DFT results

altaite (PbTe), S-for-Te substitution, 1 out of 16 by DFT-PBEsol => energy of substitution -0.09 eV
UIrSi3 in I4mm, tetragonal, (100) facet, slab thickness = 8.2 Å by DFT (LDA) => vacuum work function 4.39 eV